formula  case  functional  remark  result
Si-terminated Mo5Si3(110) with an adlayer of SiCl  lateral cell area: 1.01 nm²  rev-vdW-DF2  -  Φ(θ = 1.0 nm⁻²) 4.95 eV; q_Bader per adsorbate (average, 1.0 nm⁻²) -0.09 e; Φ(θ = 2.0 nm⁻²) 4.96 eV; q_Bader per adsorbate (average, 2.0 nm⁻²) -0.09 e; Φ(θ = 3.0 nm⁻²) 4.98 eV; q_Bader per adsorbate (average, 3.0 nm⁻²) -0.09 e
Y(SH) → Y + SH (gas phase)  -  B2GP-PLYP-D3(BJ)//ωB97X-D3(BJ)  not checked against measurements; an atom's spin-orbit lowering may be too small  ΔE_diss(0 K) 3.97 eV
clean C54-TiSi2(001)  C atom (bonded to H, 2 C and Co, and to Ti of the surface; C-C 1.43 Å, C-Co 2.16 Å, C-surface Ti 2.33 Å) of intact adsorbed CoCp2, coverage 0.64 × 10¹⁴ cm⁻²  PBEsol ΔSCF on r2SCAN+rVV10 geometries  not checked against measurements; the thin slab distorts; the surface is metastable, as it has a lower form; partly dissociated, with a bond stretched by over 18%  E_B(C 1s) + Φ(adsorbate-free surface) − E_B(C 1s of C bonded to 4 H in gas-phase CH4) -2.30 eV
amorphous InGaZnO4 of low density (5.24 g/cm³)  In atom (neighbours O at 2.04, 2.09, 2.10, 2.11 and 2.26 Å; nearest metal Zn at 2.85 Å; 6.44 Å from the defect) at an O vacancy holding one H (charge 0; as H on metal; the missing O was bonded to 2 Ga and 2 Zn; nearest metals Ga at 1.7 Å, Zn at 2.5 Å, Ga at 2.9 Å, In at 3.3 Å and Zn at 3.5 Å)  DFT (r2SCAN)  a learned potential made the glass; this form is never the stable one in HSE06  site-projected s spin magnetisation (PAW sphere) 0.002 electrons; p spin population ρ_p inside the atom's PAW sphere 0.002 electrons; d contribution to the atomic spin moment inside the PAW sphere 0.001 electrons